Calculated properties

When an O atom (bonded to 2 Si of the surface) of adsorbed atomic O on Si₀.₅Ge₀.₅(100)(2×1) surface with one chlorine atom bonded to each end of every dimer (adsorbed at a surface density of 0.82 × 10¹⁴ per cm²) is calculated with r2SCAN+rVV10 (remark: one random arrangement of the alloy; a bond of the surface opens), the min. O-Si bond length (to surface) is 1.63 Å, the O-Si bond length to surface (max) is 1.65 Å and the height along the surface normal, measured from the adsorbate-free slab's topmost heavy atom is -2.2 Å.